Simulation summary

1. amorphous HfO2 on monolayer WSe2, W atom (bonded to 5 Se at 2.47 to 2.54 Å; 3.0 Å from the defect's centre; 2.9 Å into the monolayer WSe2 from the other interface) at a Se vacancy with added 2 F (charge -2; 1.2 Å into the monolayer WSe2 from the interface) in a stack: r2SCAN ΔSCF on HSE06+D3(BJ) geometries (remark: atoms' shifts narrowly missed their lab check; one small model of the interface) W 4f BE shift with respect to the mean line of pristine 1L WSe2 -1.19 eV
2. bixbyite In2O3 [No. 206], Zn at the In position complexed with W at the In position (Zn(In)–W(In)), charge +2, on the In site with 6 O at 2.13 to 2.23 Å, atom: W with 6 O at 1.83 to 2.14 Å, part of the defect: r2SCAN ΔSCF (remark: such values missed their lab check, which had only other elements) W 4f core-level shift with respect to W_In in the +3 charge state -0.52 eV, initial-state contribution to the W 4f core-level shift relative to substitutional W on the In site in charge state +3 -0.55 eV, W 4f XPS shift due to final-state effects (referenced to tungsten substituting for indium in the +3 charge state) 0.03 eV
3. 2H-WS2 [P63/mmc], Nb on W's site next to a vacancy of S, 2H polytype, at the measured lattice, charge -1, atom: W with 5 S at 2.37 to 2.40 Å and 1 Nb at 3.05 Å, 2.4 Å from the defect: PBEsol ΔSCF on r2SCAN geometries (remark: such values missed their lab check, which had only other elements) binding-energy shift of the W 4f photoemission peak from its position in the defect-free material -0.66 eV
4. monoclinic HfO2, W at the Hf position complexed with Ba at the Hf position (W(Hf)–Ba(Hf)), charge 0, atom: W with 7 O at 1.84 to 2.32 Å, part of the defect: HSE06 ΔSCF on r2SCAN geometries (remark: such values missed their lab check, which had only other elements) W 4f core-level shift with respect to W_Hf in the +2 charge state -0.75 eV
5. amorphous HfO2 on monolayer WS2, W atom (bonded to 5 S at 2.37 to 2.40 Å; 2.3 Å from the defect's centre; 3.0 Å into the monolayer WS2 from the other interface) at an S vacancy (charge 0; 1.5 Å into the monolayer WS2 from the interface) in a stack: HSE06 ΔSCF on HSE06+D3(BJ) geometries (remark: atoms' shifts narrowly missed their lab check; one small model of the interface) W 4f core-level shift (CLS) referenced to the same atom in the defect-free cell -0.06 eV